Simulation summary

| Formula | Space group | Case | Method | Result |
|---|---|---|---|---|
| trigonal TiHf$_3$C$_2$S$_2$ | P$\bar{3}$m1 | ordering with P$\bar{3}$m1 symmetry, 5% of pairs unlike | PBEsol | volume 14 Å³/atom |
| monoclinic In$_2$Bi$_2$Te$_3$S$_3$ | Pm | - | rVV10 | computed band gap 0.3 eV |
| trigonal Zr$_3$HfSe$_6$Te$_2$ | P3m1 | under an applied pressure of 4.5 GPa | rev-vdW-DF2 | density of states within about 0.4 eV of the Fermi level 0.260 states/eV per atom |
| monoclinic Sn$_3$Ba$_4$Ge$_9$ | Cm | -1.6% strain applied along the [001] axis | r2SCAN | density of states within about 0.4 eV of the Fermi level 0.386 states/eV per atom; energy relative to the unstrained cell 1.362 meV/atom; uniaxial stress, positive in tension -1.063 GPa |